First-principles data

hexagonal lanthanum oxide, N_i, with the pure elements as reservoirs / DFT-HSE06 (remark: a lower state may be missing; the guest may have taken a host atom's site; not checked against measurements) / formation energy E_f of the defect with charge -3 for a Fermi level at the top of the valence band: 12.70 eV
ferroelectric lithium niobate, As_i, with the pure elements as reservoirs / DFT-HSE06 (remark: a lower state may be missing; the guest may have taken a host atom's site; not checked against measurements) / formation energy E_f of the defect with charge +3 for a Fermi level at the top of the valence band: -7.47 eV
ordered PbZr0.5Ti0.5O3 (R3m), P_i, in the growth that favours it most, with chemical potentials relative to the elements of -3.52 eV for P / r2SCAN with HSE06 band edges (remark: a lower state may be missing; the guest may have taken a host atom's site; not checked against measurements) / formation energy E_f of the defect with charge -3 for a Fermi level at the top of the valence band: 15.86 eV
cuprous oxide (Cu2O) (Pn-3m), Na_i, in the growth that favours it most, with chemical potentials relative to the elements of -1.89 eV for Na / r2SCAN with HSE06 band edges (remark: a lower state may be missing; not checked against measurements) / formation energy E_f of the defect with charge +1 for a Fermi level at the top of the valence band: 1.16 eV / formation energy E_f of the defect with charge 0 for a Fermi level at the top of the valence band: 2.63 eV / E_form (EF at midgap): 2.18 eV
zirconia (ZrO2) (Pca21), Cd_Zr, in the growth that favours it most, with chemical potentials relative to the elements of -1.42 eV for Cd and -8.99 eV for Zr / r2SCAN with HSE06 band edges (remark: not checked against measurements) / formation energy E_f of the defect with charge 0 for a Fermi level at the top of the valence band: 3.48 eV / formation energy E_f of the defect with charge -1 for a Fermi level at the top of the valence band: 4.51 eV / formation energy E_f of the defect with charge -2 for a Fermi level at the top of the valence band: 5.62 eV / E_form (EF at midgap): 0.12 eV
w-aluminum nitride, Ta_i, with the pure elements as reservoirs / DFT-HSE06 (remark: a lower state may be missing; an unsure finite-size correction; a hybrid suits this metal reservoir poorly; not checked against measurements) / formation energy E_f of the defect with charge +5 for a Fermi level at the top of the valence band: -1.93 eV
rhombohedral BaTiO3 (R3m), B on Ba's site, with the pure elements as reservoirs / DFT-HSE06 (remark: not converged with the cell's size; not checked against measurements) / formation energy E_f of the defect with charge 0 for a Fermi level at the top of the valence band: 4.03 eV
α-germanium telluride (R3m), Sb_Ge, in the growth that favours it most, with chemical potentials relative to the elements of -0.28 eV for Sb and 0 eV for Ge / r2SCAN+rVV10 with HSE06 band edges (remark: not checked against measurements) / formation energy E_f of the defect with charge +1 for a Fermi level at the top of the valence band: 0.29 eV / E_form (EF at midgap): 0.65 eV
hexagonal germanium dioxide, W_Ge, in the growth that favours it most, with chemical potentials relative to the elements of -1.38 eV for W and 0 eV for Ge / r2SCAN with HSE06 band edges (remark: not checked against measurements) / formation energy E_f of the defect with charge +2 for a Fermi level at the top of the valence band: -5.26 eV / formation energy E_f of the defect with charge +1 for a Fermi level at the top of the valence band: -1.92 eV / formation energy E_f of the defect with charge 0 for a Fermi level at the top of the valence band: 2.91 eV / E_form (EF at midgap): 0.23 eV
beta-gallium oxide, Y_Ga, on the 4i site with 6 O neighbours at a mean 2.00 Å, in the growth that favours it most, with chemical potentials relative to the elements of -5.07 eV for Y and -0.17 eV for Ga / r2SCAN with HSE06 band edges (remark: not checked against measurements) / formation energy E_f of the defect with charge 0 for a Fermi level at the top of the valence band: 1.39 eV / E_form (EF at midgap): 1.39 eV
tausonite (strontium titanate), Cu_Ti, in the growth that favours it most, with chemical potentials relative to the elements of -0.47 eV for Cu and -8.87 eV for Ti / r2SCAN with HSE06 band edges (remark: not checked against measurements) / formation energy E_f of the defect with charge -1 for a Fermi level at the top of the valence band: 2.28 eV / formation energy E_f of the defect with charge -2 for a Fermi level at the top of the valence band: 4.09 eV / formation energy E_f of the defect with charge -3 for a Fermi level at the top of the valence band: 7.11 eV / E_form (EF at midgap): 0.62 eV
CuAu-ordered Ga0.5Al0.5As, Ag_i, an ordered alloy, in the growth that favours it most, with chemical potentials relative to the elements of 0 eV for Ag / r2SCAN with HSE06 band edges (remark: a lower state may be missing; not checked against measurements) / formation energy E_f of the defect with charge +1 for a Fermi level at the top of the valence band: 1.16 eV / E_form (EF at midgap): 2.08 eV
C (Fd-3m), interstitial Ti, with the pure elements as reservoirs / DFT-HSE06 (remark: a lower state may be missing; a hybrid suits this metal reservoir poorly; not checked against measurements) / formation energy E_f of the defect with charge +2 for a Fermi level at the top of the valence band: 15.28 eV / formation energy E_f of the defect with charge -2 for a Fermi level at the top of the valence band: 25.17 eV
wurtzite zinc oxide, Cr_Zn, in the growth that favours it most, with chemical potentials relative to the elements of -1.46 eV for Cr and 0 eV for Zn / r2SCAN with HSE06 band edges (remark: not converged with the cell's size; a lower state may be missing; an unsure finite-size correction; not checked against measurements) / formation energy E_f of the defect with charge +3 for a Fermi level at the top of the valence band: -2.37 eV
rutile titanium dioxide (P42/mnm), Mg_i, in the growth that favours it most, with chemical potentials relative to the elements of -2.63 eV for Mg / r2SCAN with HSE06 band edges + a polaron self-interaction correction (remark: a lower state may be missing; not checked against measurements) / formation energy E_f of the defect with charge +1 for a Fermi level at the top of the valence band: -1.16 eV
β-silicon carbide, As_Si, in the growth that favours it most, with chemical potentials relative to the elements of 0 eV for As and -0.59 eV for Si / r2SCAN with HSE06 band edges (remark: not checked against measurements) / formation energy E_f of the defect with charge +1 for a Fermi level at the top of the valence band: 0.07 eV / E_form (EF at midgap): 1.18 eV
α-aluminum fluoride, Ti_i, in the growth that favours it most, with chemical potentials relative to the elements of -0.13 eV for Ti / r2SCAN with HSE06 band edges (remark: a lower state may be missing; not checked against measurements) / formation energy E_f of the defect with charge +1 for a Fermi level at the top of the valence band: -2.07 eV / formation energy E_f of the defect with charge 0 for a Fermi level at the top of the valence band: 6.38 eV / formation energy E_f of the defect with charge -1 for a Fermi level at the top of the valence band: 15.38 eV / formation energy E_f of the defect with charge -2 for a Fermi level at the top of the valence band: 25.55 eV
α-silicon nitride, Ga_Si, on the 6c site with 4 N neighbours at a mean 1.73 Å, in the growth that favours it most, with chemical potentials relative to the elements of -0.27 eV for Ga and -1.6 eV for Si / r2SCAN with HSE06 band edges (remark: not checked against measurements) / formation energy E_f of the defect with charge -1 for a Fermi level at the top of the valence band: 3.47 eV / E_form (EF at midgap): 0.41 eV
B-Ta2O5 (C2/c), Ag on Ta's site, in the growth that favours it most, with chemical potentials relative to the elements of 0 eV for Ag and -8.07 eV for Ta / r2SCAN with HSE06 band edges (remark: not checked against measurements) / formation energy E_f of the defect with charge +3 for a Fermi level at the top of the valence band: 1.98 eV / formation energy E_f of the defect with charge +2 for a Fermi level at the top of the valence band: 3.61 eV / formation energy E_f of the defect with charge +1 for a Fermi level at the top of the valence band: 4.76 eV / formation energy E_f of the defect with charge 0 for a Fermi level at the top of the valence band: 5.76 eV / formation energy E_f of the defect with charge -1 for a Fermi level at the top of the valence band: 7.05 eV / formation energy E_f of the defect with charge -2 for a Fermi level at the top of the valence band: 8.61 eV
wurtzite GaN (P63mc), interstitial H, in the growth that favours it most, with chemical potentials relative to the elements of -0.71 eV for H / r2SCAN with HSE06 band edges (remark: not checked against measurements) / formation energy E_f of the defect with charge +1 for a Fermi level at the top of the valence band: 0.11 eV / formation energy E_f of the defect with charge -1 for a Fermi level at the top of the valence band: 5.62 eV / E_form (EF at midgap): 1.72 eV
wurtzite CdS (P63mc), interstitial Ru, in the growth that favours it most, with chemical potentials relative to the elements of 0 eV for Ru / r2SCAN+rVV10 with HSE06 band edges (remark: a lower state may be missing; not checked against measurements) / formation energy E_f of the defect with charge +2 for a Fermi level at the top of the valence band: 0.81 eV / formation energy E_f of the defect with charge +1 for a Fermi level at the top of the valence band: 2.11 eV / formation energy E_f of the defect with charge 0 for a Fermi level at the top of the valence band: 3.86 eV / formation energy E_f of the defect with charge -1 for a Fermi level at the top of the valence band: 6.63 eV / E_form (EF at midgap): 3.04 eV
zinc-blende indium phosphide, K_In, in the growth that favours it most, with chemical potentials relative to the elements of -0.86 eV for K and -0.34 eV for In / r2SCAN+rVV10 with HSE06 band edges (remark: not checked against measurements) / formation energy E_f of the defect with charge -2 for a Fermi level at the top of the valence band: 5.19 eV
indium gallium zinc oxide (ZnInGaO4) (R3m), Sn_Zn, in the growth that favours it most, with chemical potentials relative to the elements of 0 eV for Sn and -0.48 eV for Zn / r2SCAN with HSE06 band edges (remark: not checked against measurements) / formation energy E_f of the defect with charge +2 for a Fermi level at the top of the valence band: -4.86 eV / E_form (EF at midgap): -1.83 eV
LiNbO3-type lithium tantalate, Ga_Li, in the growth that favours it most, with chemical potentials relative to the elements of 0 eV for Ga and -2.09 eV for Li / r2SCAN with HSE06 band edges (remark: not checked against measurements) / formation energy E_f of the defect with charge +2 for a Fermi level at the top of the valence band: -7.37 eV / formation energy E_f of the defect with charge 0 for a Fermi level at the top of the valence band: 2.69 eV / E_form (EF at midgap): -1.93 eV